DFT results

- NbMoWReS8 in #25: DFT-LDA (remark: doubtful: it includes the strain energy of another functional's geometry) energy of mixing from NbW2ReS8 and NbMo2ReS8 in the Pmm2 structure 2.086 meV/atom